Computed values

formula & space group & case & theory & calculated E_LUMO − E_HOMO [eV] \\
\hline
Y3NiAlS7 & P63 & As substituting for S (site 3 of 3), 1 in 14 & SCAN+rVV10 & 0.601 \\